Calculated properties

Crystal; Space group; Functional; Volume [Å³/atom]
orthorhombic PdCa5; Pnma; DFT (r2SCAN); 35.6
hexagonal In3CoTm8; P63mc; DFT (r2SCAN); 25.6
tetragonal SnPdRhTi; I-4m2; DFT (r2SCAN); 16.0
monoclinic Y6As2P3Se; C2/m; DFT (r2SCAN); 23.6